- ordered PtS0.5Se1.5, two-dimensional structure: HSEsol (remark: doubtful) ionization energy 6.45 eV